Within DFT-r2SCAN, an O atom (bonded to 1 In, 1 Ga and 1 Zn; 3.20 Å from the defect) at an O vacancy holding one H (charge -1; as H on metal; the missing O was bonded to 1 Ga and 3 Zn; nearest metals Ga at 1.7 Å, Zn at 1.8 Å, Zn at 2.1 Å, Ga at 3.7 Å and In at 3.7 Å) in amorphous InGaZnO4 of low density (4.75 g/cm³) (remark: not checked against measurements; a learned potential made the glass; it may ionize in a larger cell; metals trap two of the electrons, and in HSE06 such forms are almost never as stable as charge +1; without the cell's charged background, about 0.2 eV higher per unit of positive charge; with the core hole its sign may differ) is found to have an initial-state O 1s core-level shift (CLS) from the mean O binding energy in the defect-free film of 0.24 eV and a ΔEB(O 1s, initial state) with respect to the same site in the defect-free cell of 0.09 eV.